{"formula": "amorphous InGaZnO4", "case": "H atom (neighbours Zn at 1.62 Å (which has 3 O), Ga at 1.83 Å (5 O); nearest O at 2.48 and 2.58 Å) at interstitial H (charge -1; as H on metal; nearest metals Zn at 1.6 Å, Ga at 1.8 Å, Ga at 2.7 Å, In at 3.1 Å and Ga at 3.3 Å)", "xc": "HSE06 on r2SCAN geometries", "remark": "such values missed their lab check, which had only other elements; a learned potential made the glass; usually not the lowest form at this charge", "C_Q(²H) [MHz]": 0.069, "EFG asymmetry parameter η": 0.27}